Simulation summary

According to LAK on r2SCAN geometries, an O atom (bonded to 2 In and 2 Ga; 2.30 Å from the defect) at an O vacancy holding one H (charge +1; as H on metal; the missing O was bonded to 2 In and 1 Ga; nearest metals Ga at 1.9 Å, In at 2.2 Å, In at 2.4 Å, Ga at 3.0 Å and Ga at 3.4 Å) in amorphous ternary oxide containing indium and gallium in a mole ratio of 1 to 2 (remark: such values missed their lab check; a learned potential made the glass) has a C_Q(¹⁷O) of 2.78 MHz.
According to HSE06 on r2SCAN geometries, an O atom (bonded to 3 In and 1 Zn; 2.84 Å from the defect) at interstitial H (charge -1; as H on metal; nearest metals In at 1.8 Å, In at 2.0 Å, In at 3.0 Å, Ga at 3.0 Å and Zn at 3.2 Å) in amorphous In-Ga-Zn oxide (In:Ga:Zn = 2:1:2) (remark: such values missed their lab check; a learned potential made the glass; usually not the lowest form at this charge) has a C_Q(¹⁷O) of 2.46 MHz.
According to DFT-r2SCAN, an O atom (bonded to 4 In; 3.23 Å from the defect) at interstitial H (charge +1; as a hydroxyl; nearest metals Ga at 2.4 Å, In at 2.5 Å, Ga at 2.5 Å, In at 2.6 Å and In at 3.3 Å) in amorphous ternary oxide containing indium and gallium in a mole ratio of 3 to 1 (remark: such values missed their lab check; a learned potential made the glass) has a C_Q(¹⁷O) of 3.14 MHz and an electric field gradient asymmetry parameter of 0.49.
According to HSE06 on r2SCAN geometries, an O atom (bonded to 3 In and 1 Ga; to 3 In without the defect; 3.23 Å from the defect) at interstitial H (charge +1; as a hydroxyl; nearest metals Ga at 2.4 Å, In at 2.6 Å, In at 2.7 Å, In at 3.0 Å and Ga at 3.3 Å) in amorphous phase of In-Ga-Zn-O with 2:2:1 cation stoichiometry (remark: such values missed their lab check; a learned potential made the glass; includes a lasting rearrangement of the glass) has a C_Q(¹⁷O) of -3.05 MHz.
At the HSE06 on r2SCAN geometries level, an O atom (bonded to 1 In and 2 Ga at 1.80 to 2.17 Å) in amorphous InGaZnO4 of low density (5.53 g/cm³) (defect-free, quenched sample 7) (remark: such values missed their lab check; a learned potential made the glass) shows a C_Q(¹⁷O) of 5.06 MHz.
At the LAK on r2SCAN geometries level, an O atom (neighbours In at 2.06 Å (which has 5 O), In at 2.11 Å (5 O), In at 2.11 Å (6 O); 2.98 Å from the defect) at an O vacancy holding one H (charge +1; as H on metal; the missing O was bonded to 4 In; nearest metals In at 2.1 Å, In at 2.2 Å, In at 2.3 Å, In at 2.6 Å and In at 3.5 Å) in amorphous phase of In-Ga-Zn-O with 10:1:1 cation stoichiometry (remark: such values missed their lab check; a learned potential made the glass) shows a C_Q(¹⁷O) of 5.08 MHz and an electric field gradient asymmetry parameter of 0.67.
At the LAK on r2SCAN geometries level, an O atom (bonded to 2 Ga and 1 Zn; 3.00 Å from the defect) at an O vacancy (charge +2; the missing O was bonded to 1 In, 1 Ga and 1 Zn; nearest metals Zn at 2.1 Å, Ga at 2.7 Å, In at 2.9 Å, Zn at 3.4 Å and Ga at 3.5 Å) in amorphous phase of In-Ga-Zn-O with 1:2:1 cation stoichiometry (remark: such values missed their lab check; a learned potential made the glass; includes a lasting rearrangement of the glass) shows a C_Q(¹⁷O) of -3.62 MHz.
At the DFT-r2SCAN level, an O atom (bonded to 4 In at 2.20 to 2.39 Å) in amorphous In-Ga-Zn oxide (In:Ga:Zn = 3:1:2) (defect-free, quenched sample 7) (remark: such values missed their lab check; a learned potential made the glass) shows a C_Q(¹⁷O) of 3.43 MHz and an electric field gradient asymmetry parameter of 0.61.